Computed values

ordered Ge0.75Si0.25 in #148 by GFN1-xTB (tight binding) -> electronic DOS in a window of about ±0.4 eV centered on the Fermi energy 0.232 states/eV per atom
CaBi2O6 (11-20) surface in #162, 8.3 Å film by DFT-LDA -> ionization potential 7.38 eV
CaYZn10 in Pmmm, neutral Ca interstitial, 24-atom cell by DFT (r2SCAN) -> max. displacement of host atoms 0.682 Å
Sc6In2N (111) surface in #225, 20.6 Å film by HISS (remark: doubtful: it includes the strain energy of another functional's geometry) -> E_surf 1.19 J m-2